Calculated properties

We ran MACE-MPA-0 (machine-learned potential) on CrNbCN (C2/m) and found that its atomic volume is 10 Å³ per atom.
We ran rVV10 on C$_{9}$H$_{3}$BCl$_{4}$F$_{2}$N$_{2}$ (P-1) and found that its theoretical min. direct gap is 1.375 eV.
We ran hybrid DFT (HSE06) on AcLaTl$_{2}$Te$_{3}$Se (C2/m) (-1% biaxial strain parallel to (001)) and found that its atomic volume is 38 Å³ per atom.
When CrAu$_{6}$In intermetallic (P4/mmm) (ferromagnetic order) is calculated with rSCAN, the density of states N(E) averaged over approximately E$_{F}$ ± 0.4 eV is 0.373 states/eV per atom, the near-E$_{F}$ spin polarization is 6.41 % and the maximum site-projected spin moment is 3.964 μB.
When Cd$_{4}$PbTe$_{5}$ (cadmium lead telluride) (R-3m) is calculated with DFT (r2SCAN), the mass per unit volume is 7.332 g/cc, the average nearest-neighbor distance is 3.060 Å, the cell parameter a is 4.357 Å, the cell parameter along the c axis is 53.52 Å and the average nearest-neighbor distance at the 6-coordinate Pb site is 3.216 Å.
We ran PBEsol+D3(BJ) on C$_{2}$H$_{6}$Hg (P2$_{1}$/c) and found that its conduction-band effective mass is 0.84 m₀.
When V$_{4}$S$_{2}$Te$_{3}$Se$_{3}$ (Pm) is calculated with r2SCAN+rVV10, the magnetic moment is 0.3 μB/atom.
When NbP6O12 (R-3) (+2.4% biaxial strain in the (0001) plane) is calculated with r2SCAN+D3(BJ), the lattice strain Δd/d$_{0}$ of the (0001) planes is -0.075 %.
We ran DFT (r2SCAN) on SnPdTe3Se (P3m1) (-0.75% biaxial strain in the (0001) plane) and found that its atomic volume is 27 Å³ per atom.
We ran hybrid DFT (HSE06) on Sr$_{2}$Mg$_{2}$ZnHg$_{3}$Si$_{4}$ (P1) and found that its density of states N(E) averaged over approximately E$_{F}$ ± 0.4 eV is 0.126 states/eV per atom.
We ran TM on Zn$_{6}$N (zinc nitride) (P-31m) and found that its theoretical band gap E$_{g}$ is 0.0 eV.
We ran DFT (r2SCAN) on arsenopyrite-type IrN$_{2}$ (+1% strain along [010], no Poisson relaxation) and found that its theoretical min. direct gap is 1.037 eV.